Calculated properties

With PET-OMAD-S (machine-learned potential), we obtain for Ti3C2Al MAX phase a formation energy of -0.84 eV per atom. Calculations on Li7TaO6 [R3] with optB88-vdW yield a formation energy of -2.49 eV per atom. With PBEsol, we obtain for AuMgSr2 [No. 38] a formation energy of -0.39 eV per atom. Calculations on ScAgNa2Cl6 [No. 148] with BEEF-vdW yield a formation energy of -1.80 eV per atom. With r²SCAN+SOC, we obtain for IrLa2Ca [No. 160] a formation energy of -0.46 eV per atom. With PBEsol, we obtain for Ni3PtS6 [No. 146] a formation energy of -0.39 eV per atom. Calculations on Zn4SeTe3 [Pmm2] with r2SCAN yield a formation energy of -0.62 eV per atom. Calculations on PbZnSr2Te4 [No. 10] with LDA (remark: doubtful: it includes the strain energy of another functional's geometry) yield a formation energy of -0.87 eV per atom. Calculations on AlMo2ZrN4 [No. 156] with r²SCAN+SOC yield a formation energy of -0.75 eV per atom. Calculations on Hf4ZnInN2 [P-6m2] with r²SCAN+rVV10+SOC yield a formation energy of -1.14 eV per atom. With PET-MAD-S 1.6 (machine-learned potential), we obtain for ZnSiSbAs [No. 24] a formation energy of -0.12 eV per atom. Calculations on AuAgBa2 [No. 156] with LDA (remark: doubtful: it includes the strain energy of another functional's geometry) yield a formation energy of -0.20 eV per atom.